{"compound": "amorphous In-Ga-Zn-O (In:Ga:Zn = 3:2:1)", "system": "Ga atom (neighbours O at 1.92, 1.92, 1.93, 1.94 and 2.02 Å; nearest metal Zn at 3.11 Å; 4.55 Å from the defect) at an O vacancy with one H 2.8 Å away (charge 0; as H on metal; the missing O was bonded to 1 In, 1 Ga and 2 Zn; the metals nearest to the vacant site are Ga at 2.0 Å, In at 2.0 Å, Zn at 2.2 Å, Zn at 2.5 Å and In at 3.6 Å)", "method": "HSE06 on r²SCAN geometries", "remark": "not checked against measurements; a learned potential made the glass; it may ionize in a larger cell; this method's Ga and In couplings were 30 to 70% too small in two measured radicals; the isotropic part lacks core polarization; this form is never the stable one in HSE06", "isotropic hyperfine parameter for ⁶⁹Ga [MHz]": 102, "smallest-magnitude principal value of the ⁶⁹Ga hyperfine tensor [MHz]": 97.0, "intermediate-magnitude principal value of the ⁶⁹Ga hyperfine tensor [MHz]": 98.0, "largest-magnitude principal component of the gallium-69 hyperfine interaction [MHz]": 111}